Crystal  Symmetry  Theory  Volume [Å³ per atom]
RbCsBrI  I4/mmm, no. 139  DFT-PBEsol  40.0